Simulation summary

## Mo2S2SeTe (space group P3m1), neutral Te-site vacancy (VTe), 24-site supercell
B3LYP results
remark: doubtful: the run may have ended in a false, metastable or unconverged electronic or spin state
calculated gap between filled and empty levels: 0.000 eV
net spin moment of the cell: 0.500 μB
largest spin moment on one atom: 0.196 μB